DFT results

According to DFT-HSE06, Sn-site Ga (site 3 of 3) in Pb5Sn3S4Se4 (Pmm2) (1-in-6 replacement) (remark: doubtful: it includes the strain energy of another functional's geometry) has a substitution energy of 0.47 eV.
At the optB88-vdW level, BaNiGe (Pnma) shows a density of states within about 0.4 eV of the Fermi level of 0.621 states/eV per atom.
At the DFT-PBEsol level, Cu2HgIn2S5 (Cm) shows a bulk modulus of 72 GPa.
According to DFT-PBEsol, a (100) slab of TaCoNi (I4mm) (7.8 Å thick film) has a work function of 4.27 eV.
According to DFT-r2SCAN, Zr6VNiO2 (Amm2) has a density of states within about 0.4 eV of the Fermi level of 0.662 states/eV per atom, a spin polarisation near the Fermi level of -13.93 %, a largest spin moment on one atom of 1.698 μB and an energy of mixing from Zr3NiO and Zr3VO in the Cmcm structure of 8.346 meV/atom.
According to DFT (LDA), Np2Pt2In (P4/mbm) (remark: doubtful: it includes the strain energy of another functional's geometry) has a formation energy of -0.13 eV per atom.
According to r2SCAN+D3(BJ)-ATM, the (110) surface of ZrAg2In (P4mm) (6.8 Å film) has a density of states within about 0.2 eV of the Fermi level of 0.616 states/eV per atom.
At the r2SCAN+SOC level, a neutral Zr vacancy in Sc3Zr (C2/m) (32-atom supercell) shows a density of states within about 0.4 eV of the Fermi level of 1.492 states/eV per atom.